{"compound": "La4Se3", "space_group": "#166", "method": "r²SCAN+rVV10", "nearest neighbours (La–Se) [Å]": 3.01}
{"compound": "UCuGa (11-20)", "space_group": "#194", "system": "UCuGa termination above UCuGa", "method": "r2SCAN", "moment within spheres of topmost atoms (U) [μB]": 2.61}